{"formula": "ScPdP", "sg": "P-62m, No. 189", "case": "(10-10) surface, 22.6 Å thick film", "xc": "HISS", "remark": "doubtful: it includes the strain energy of another functional's geometry", "E_surf [J m-2]": 1.8}
{"formula": "RuWO5", "sg": "Amm2, No. 38", "case": "(110) surface, 5.4 Å thick film", "xc": "TM", "remark": "doubtful: it includes the strain energy of another functional's geometry", "E_surf [J m-2]": 0.6}
{"formula": "LaCu2P2", "sg": "P-3m1, No. 164", "case": "(11-20) surface, 7.9 Å thick film", "xc": "HSE06", "remark": "doubtful: it includes the strain energy of another functional's geometry", "E_surf [J m-2]": 0.8}
{"formula": "Sc6SeS5", "sg": "C2/m", "case": "(010) surface, 5.5 Å film", "xc": "HSE06", "remark": "doubtful: it includes the strain energy of another functional's geometry", "E_surf [J m-2]": 1.1}
{"formula": "WIr2Al8", "sg": "Immm, No. 71", "case": "(001) surface, 11.0 Å thick film", "xc": "r2SCAN+SOC", "remark": "doubtful: it includes the strain energy of another functional's geometry", "E_surf [J m-2]": 2.0}
{"formula": "Pt5Zn4Ga", "sg": "P4/mmm, No. 123", "case": "(101) surface, 8.4 Å thick film", "xc": "r2SCAN+SOC", "remark": "doubtful: it includes the strain energy of another functional's geometry", "E_surf [J m-2]": 1.6}
{"formula": "Ti3Ru2Pt", "sg": "P4/mmm", "case": "(101) surface, 5.9 Å film", "xc": "MACE-MPA-0 (machine-learned potential)", "E_surf [J m-2]": 2.3}
{"formula": "Hf2ZrNi", "sg": "Pnma, No. 62", "case": "(100) surface, 8.8 Å thick film", "xc": "r²SCAN", "E_surf [J m-2]": 2.0}
{"formula": "gamma′-trinickel aluminide", "sg": "Pm-3m, No. 221", "case": "(311) surface, 6.4 Å thick film", "xc": "MEAM (force field)", "E_surf [J m-2]": 2.1}
{"formula": "HgZn2S3", "sg": "P2_1, No. 4", "case": "(110) surface, 7.6 Å thick film", "xc": "PET-OMat-S (machine-learned potential)", "E_surf [J m-2]": 0.2}
{"formula": "pyrite-type PbO2", "sg": "Pa-3", "case": "(001) surface, 8.1 Å film", "xc": "PBEsol+D3(BJ)", "remark": "doubtful: it includes the strain energy of another functional's geometry", "E_surf [J m-2]": 1.5}
{"formula": "Ca2Cu4SiGe", "sg": "P-3m1", "case": "(10-10) surface, 3.5 Å film", "xc": "optB88-vdW", "remark": "doubtful: it includes the strain energy of another functional's geometry", "E_surf [J m-2]": 1.3}
{"formula": "AgAl", "sg": "Pmmn, No. 59", "case": "(001) surface, 4.7 Å thick film", "xc": "PET-OMat-S (machine-learned potential)", "E_surf [J m-2]": 1.0}
{"formula": "SrSn2Te3", "sg": "Immm, No. 71", "case": "(010) surface, 9.6 Å thick film", "xc": "BLYP", "remark": "doubtful: it includes the strain energy of another functional's geometry", "E_surf [J m-2]": 0.1}
{"formula": "YHfP2", "sg": "R-3m, No. 166", "case": "(11-20) surface, 5.7 Å thick film", "xc": "PBEsol", "E_surf [J m-2]": 1.7}
{"formula": "Na2Li2PbSb2", "sg": "R-3m, No. 166", "case": "(0001) surface, 8.4 Å thick film", "xc": "r²SCAN", "E_surf [J m-2]": 0.2}
{"formula": "KFeMo2O8", "sg": "P-3m1, No. 164", "case": "(10-10) surface, 14.8 Å thick film", "xc": "HSE06", "E_surf [J m-2]": 1.9}
{"formula": "Co3PtCu3", "sg": "R3m, No. 160", "case": "(11-20) surface, 3.8 Å thick film", "xc": "vdW-DF2", "remark": "doubtful: it includes the strain energy of another functional's geometry", "E_surf [J m-2]": 1.2}
{"formula": "ScZrS", "sg": "P4/nmm, No. 129", "case": "(100) surface, 9.0 Å thick film", "xc": "r²SCAN", "E_surf [J m-2]": 1.5}
{"formula": "SrNi2Sb2", "sg": "P4/nmm", "case": "(100) surface, 8.9 Å film", "xc": "LDA", "remark": "doubtful: it includes the strain energy of another functional's geometry", "E_surf [J m-2]": 1.1}
{"formula": "Cr2Mn", "sg": "P-3m1, No. 164", "case": "(10-10) surface, 10.2 Å thick film", "xc": "PBEsol", "E_surf [J m-2]": 3.5}
{"formula": "SrIn8", "sg": "I4/mmm", "case": "(100) surface, 19.6 Å film", "xc": "r2SCAN+D4", "remark": "doubtful: it includes the strain energy of another functional's geometry", "E_surf [J m-2]": 0.4}
{"formula": "MgIn6Sn2", "sg": "P-3m1, No. 164", "case": "(10-10) surface, 9.0 Å thick film", "xc": "r²SCAN", "remark": "doubtful: it includes the strain energy of another functional's geometry", "E_surf [J m-2]": 0.2}
{"formula": "Sr2PtNiO6", "sg": "R-3, No. 148", "case": "(11-20) surface, 8.3 Å thick film", "xc": "HSEsol", "remark": "doubtful: it includes the strain energy of another functional's geometry", "E_surf [J m-2]": 1.3}